First-principles data

Task: estimate the r2SCAN result for Sc<sub>4</sub>Sb<sub>3</sub>Se (space group #221) (on the lattice of Sc4As3Se).
Answer: density of states within about 0.2 eV of the Fermi level 0.238 states/eV per atom